Computed values

BPSG with an atomic ratio B:P:Si = 3:2:14 (modeled as Si28B6P4O75), reaction P-O + H2O → P-OH + H-O of one molecule with one P-O bond, typical-bond average, N = 3 / PBE0-D3(BJ) on r2SCAN+rVV10 geometries (remark: barely checked against measurements; the glass is a bond-switching model; probably about 0.2 eV too low, to judge by coupled cluster on molecules; the H passes by way of another atom; at some sites a higher saddle may lie on the way) / ΔE‡ (relative to the separated gas molecule and glass) 1.33 eV
W native oxide, modeled as a-WO3 with 4.1 OH/nm², reaction Mo(C6H6)2 → Mo(C6H6)* + C6H6, 1.46 nm² supercell / HSE06-D3(BJ)//r2SCAN+rVV10 (remark: r2SCAN+rVV10 missed its lab check on barriers; a lower path may exist; a structure isn't fully relaxed; from a constrained structure, not a true saddle; its electronic state is in doubt; may be too low, as electrons probably enter the slab's coarsely sampled conduction band; one patch of a glass that a learned potential made) / transition-state level, with the zero of energy at the separated reactants 0.00 eV
pristine Ru(0001), reaction [CH3S]* + Ru(EtCp)2 → EtCp* + [CH3S]Ru(EtCp) (Ru(EtCp)2 = bis(ethylcyclopentadienyl)ruthenium) at a full inhibitor layer of methanethiol (bound by MeSH → CH3S* + ½ H2; 6.3 per nm²), 1.57 nm² supercell / rev-vdW-DF2//r2SCAN+rVV10 (remark: not checked against measurements; from a constrained structure, not a true saddle) / transition-state level, with the zero of energy at the separated reactants 4.18 eV / transition-state energy relative to the adsorbed state 4.66 eV
amorphous Si3N4 with 4.3 NH2 and 4.3 NH per nm², reaction N-H* + Mo(PhEt)2 → N-Mo(PhEt)(PhEt·H)* (Mo(PhEt)2 = bis(ethylbenzene)molybdenum), 1.16 nm² cell / rev-vdW-DF2//r2SCAN+rVV10 (remark: r2SCAN+rVV10 missed its lab check on barriers; a lower path may exist; a structure isn't fully relaxed; its edge-sharing tetrahedra may be unusually reactive; one patch of a glass that a learned potential made; the slab has a lower form) / transition-state level, with the zero of energy at the separated reactants 0.99 eV
a-HfO2 with an OH site density of 6.7 sites/nm², reaction O-H* + MoO2Cl2 → O-MoO2Cl* + HCl at a full inhibitor layer of aniline (bound by aniline + OH* → C6H6N* + H2O; 4.2 per nm²), less one molecule per cell,, 1.19 nm² supercell / HSE06-D3(BJ)//r2SCAN+rVV10 (remark: not checked against measurements; a higher saddle may lie on the way; one patch of a glass that a learned potential made) / transition-state level, with the zero of energy at the separated reactants -0.01 eV / transition-state energy relative to the adsorbed state 1.28 eV / TS energy on the inhibited surface relative to that on the uninhibited surface, each at its best site 1.15 eV
a-SiO2 with an OH site density of 4.1 sites/nm², reaction MoF6 → MoF5* + F* at a full inhibitor layer of bis(dimethylamino)dimethylsilane (bound by SiMe2(NMe2)2 + H* → SiC4H12N* + C2H7N; 2.1 per nm²), 1.45 nm² supercell / HSE06-D3(BJ)//r2SCAN+rVV10 (remark: not checked against measurements; one patch of a glass that a learned potential made; the slab has a lower form) / transition-state level, with the zero of energy at the separated reactants 1.38 eV
hydroxylated monoclinic ZrO2(-111) facet bearing 4.5 bridging OH groups per square nanometer, reaction O-H* + HfCl4 → O-HfCl3* + HCl at a full inhibitor layer of butanethiol (bound by BuSH + OH* → C4H9S* + H2O; 3.0 per nm²), 1.33 nm² supercell / rev-vdW-DF2//r2SCAN+rVV10 (remark: not checked against measurements; from a constrained structure, not a true saddle; the products lie above the transition state) / transition-state level, with the zero of energy at the separated reactants -1.04 eV / TS energy on the inhibited surface relative to that on the uninhibited surface, each at its best site 0.91 eV
pristine (100) surface of TiN, reaction [C6H6N]* + WF6 → F* + [C6H6N]WF5 at a full inhibitor layer of aniline (bound by aniline → C6H6N* + ½ H2; 4.5 per nm²), 1.78 nm² supercell / r2SCAN+rVV10 (remark: not checked against measurements; from a constrained structure, not a true saddle; other bonds change too; the top may be a constrained point on the way into the layer) / transition-state level, with the zero of energy at the separated reactants 1.00 eV
a-Al2O3 with an OH site density of 7.2 sites/nm², reaction MoCl5 → MoCl4* + Cl* at a full inhibitor layer of acetic acid (bound by AcOH + OH* → C2H3O2* + H2O; 5.4 per nm²), 1.11 nm² supercell / HSE06-D3(BJ)//r2SCAN+rVV10 (remark: not checked against measurements; from a constrained structure, not a true saddle; one patch of a glass that a learned potential made; the reference layer relaxed to a lower form; the slab has a lower form) / transition-state level, with the zero of energy at the separated reactants 2.45 eV / transition-state energy relative to the adsorbed state 3.67 eV / TS energy on the inhibited surface relative to that on the uninhibited surface, each at its best site 4.42 eV
pristine Co(0001), reaction MoO2Br2 → MoOBr2* + O*, 0.84 nm² supercell / optB88-vdW//r2SCAN+rVV10 (remark: r2SCAN+rVV10 missed its lab check on barriers; from a constrained structure, not a true saddle) / transition-state level, with the zero of energy at the separated reactants -1.95 eV
bare Cu(111), reaction Hf(NO3)4 → HfN4O12* (with its ring open) at a full inhibitor layer of acetic acid (bound by AcOH → C2H3O2* + ½ H2; 6.7 per nm²), less one molecule per cell,, 1.48 nm² cell / rev-vdW-DF2//r2SCAN+rVV10 (remark: not checked against measurements; the inhibitors move aside, over an unknown barrier; the top may be a constrained point on the way into the layer) / transition-state level, with the zero of energy at the separated reactants 0.07 eV / transition-state energy relative to the adsorbed state 0.69 eV
amorphous Ta2O5 with 4.7 OH per nm², reaction O-H* + MoO2Cl2 → O-MoO2Cl* + HCl at a full inhibitor layer of butanethiol (bound by BuSH + OH* → C4H9S* + H2O; 3.1 per nm²), 1.27 nm² cell / r2SCAN+rVV10 (remark: not checked against measurements; one patch of a glass that a learned potential made; the slab has a lower form) / transition-state level, with the zero of energy at the separated reactants -0.02 eV / transition-state energy relative to the adsorbed state 0.97 eV / TS energy on the inhibited surface relative to that on the uninhibited surface, each at its best site 1.23 eV / E(adsorbed products) − E(separated reactants) -0.42 eV / overall reaction energy, separated reactants to separated products -0.05 eV
hydrogenated amorphous carbon (a-C:H) with 36% H (modelled as C96H54), reaction C=C + H2O → C(OH)-CH of one molecule with one C=C bond, at one 1.33 Å bond picked as typical, with the attacked C bonded to 3 C, and the double bond's other C to 3 C at angles of 108° and 125° to the bond / PBE0-D3(BJ) on r2SCAN+rVV10 geometries (remark: barely checked against measurements; the glass is a bond-switching model; probably about 0.2 eV too low, to judge by coupled cluster on molecules; the highest of 2 saddles) / ΔE‡ (relative to the separated gas molecule and glass) 2.82 eV / activation barrier ΔE‡ referenced to the molecule's most stable precursor state at the bond 2.95 eV
pristine W(110), reaction Mo(NtBu)2(NMe2)2 → Mo(NtBu)2(NMe2)* + NMe2* (Mo(NtBu)2(NMe2)2 = bis(tert-butylimido)bis(dimethylamido)molybdenum) at a full inhibitor layer of butylphosphonic acid (bound by BuPO3H2 → PC4H10O3* + ½ H2; 5.4 per nm²), 1.48 nm² supercell / r2SCAN+rVV10 (remark: not checked against measurements; a surface atom is drawn up, over an unknown barrier; from a constrained structure, not a true saddle; its electronic state is in doubt) / transition-state level, with the zero of energy at the separated reactants 10.87 eV / transition-state energy relative to the adsorbed state 11.59 eV / TS energy on the inhibited surface relative to that on the uninhibited surface, each at its best site 16.31 eV
amorphous TiO2, reaction Ti-O + NH3 → Ti-NH2 + H-O of one molecule with one Ti-O bond, at one 1.82 Å bond picked as typical, with the attacked Ti bonded to 5 O, and the leaving O to 2 Ti at an angle of 146° to the bond / rev-vdW-DF2 on r2SCAN+rVV10 geometries (remark: barely checked against measurements; a learned potential made the glass; other bonds change too; probably about 0.2 eV too low, to judge by coupled cluster on molecules; the search is unsure in glasses with a metal; the attacked bond doesn't fully break) / ΔE‡ (relative to the separated gas molecule and glass) 2.23 eV / activation barrier ΔE‡ referenced to the molecule's most stable precursor state at the bond 1.10 eV
amorphous organosilica (SiCOH) with a quarter of its siloxane linkages replaced by Si-CH2-Si (represented by Si32C16O48H32), reaction Si-C + H2O → Si-OH + H-C of one molecule with one Si-C bond, typical-bond average, N = 3 / r2SCAN+rVV10 (remark: barely checked against measurements; the glass is a bond-switching model; probably about 0.2 eV too low, to judge by coupled cluster on molecules) / ΔE‡ (relative to the separated gas molecule and glass) 1.87 eV / activation barrier ΔE‡ referenced to the molecule's most stable precursor state at the bond 2.36 eV
pristine Mo(110), reaction Hf(NMe2)4 → C8H23HfN4* + H* (by C-H scission; Hf(NMe2)4 = tetrakis(dimethylamido)hafnium) at a full inhibitor layer of 3-hexyne (bound by hexyne → C6H9* + ½ H2; 3.3 per nm²), 1.54 nm² supercell / optB88-vdW//r2SCAN+rVV10 (remark: not checked against measurements) / transition-state level, with the zero of energy at the separated reactants 1.61 eV / transition-state energy relative to the adsorbed state 2.53 eV / TS energy on the inhibited surface relative to that on the uninhibited surface, each at its best site 4.39 eV
p-OSG (SiCOH) with 2 CH3 per 3 Si (cell composition Si27C18O45H54), reaction Si-O + H2 → Si-H + H-O of one molecule with one Si-O bond, at one Si–O–Si bridge of 128° chosen for a low-energy transition state and product, scissile bond 1.64 Å, 3 O and 1 C around the attacked Si, 2 Si around the leaving O / rev-vdW-DF2 on r2SCAN+rVV10 geometries (remark: barely checked against measurements; the glass is a bond-switching model; probably about 0.2 eV too low, to judge by coupled cluster on molecules) / ΔE‡ (relative to the separated gas molecule and glass) 2.43 eV / activation barrier ΔE‡ referenced to the molecule's most stable precursor state at the bond 2.33 eV